Within r²SCAN, monoclinic Pb2(PO4)Cl (space group P2_1/c) is found to have a magnetic moment per atom of 0.00 μB per atom.

tetragonal KInTe2 (space group I4/mcm) was studied in DD-r²SCANH with spin-orbit coupling, where its calculated energy band gap equals 1.91 eV.